First-principles data

Q: What does DFT (PBEsol) give for CrWN2 (P-3m1) (remark: doubtful)?
A: The electronic density of states near the Fermi level (within about 0.2 eV) is 0.648 states/eV per atom and the avg. Fermi velocity v_F is 4.610 10⁵ m/s.

Q: What does DFT (PBEsol) give for cubic perovskite yttrium orthoaluminate (Pm-3m) (pressure: 2 GPa)?
A: The computed E_g is 2.81 eV.

Q: What does r2SCAN meta-GGA give for ScNbAs2 (P-6m2) (remark: doubtful: it includes the strain energy of another functional's geometry)?
A: The heat of formation is -1.07 eV per atom.

Q: What does B3PW91 give for K4AgAuSbAs (Cm) (+0.75% (001) biaxial strain)?
A: The computed smallest direct gap is 2.162 eV.

Q: What does PET-MAD-S 1.6 (machine-learned potential) give for LiInIr4O8 (F-43m) (+1% (001) biaxial strain)?
A: The mean atomic volume is 12.1 Å³/atom.

Task: estimate the DFT (PBE) result for In3BP4 (Pm).
Answer: heat of formation -0.03 eV per atom

Q: What does DFT (PBE) give for a sheet of GeSe?
A: The computed smallest direct gap is 1.136 eV.

Q: What does PBEsol+D3(BJ) give for MgCdZn2S4 (Pm)?
A: The computed smallest direct gap is 1.764 eV.

Q: What does BLYP give for RuVO4 (Cmmm)?
A: The electronic density of states near the Fermi level (within about 0.2 eV) is 0.713 states/eV per atom.

Task: estimate the r2SCAN+D3(BJ) result for In2NBr (R3m) (remark: doubtful: it includes the strain energy of another functional's geometry).
Answer: heat of formation -0.19 eV per atom

Q: What does DFT (PBE) give for MoReS6 (P4/m) (pressure: 6 GPa)?
A: The mean atomic volume is 19.8 Å³/atom.

Task: estimate the DFT (PBE) result for W2SiC (P4/mmm).
Answer: calculated density 12.81 g/cm3, avg. NN distance r_NN 2.357 Å, a 3.333 Å, c 4.756 Å and mean bond length between the W site and its 6 nearest neighbours 2.364 Å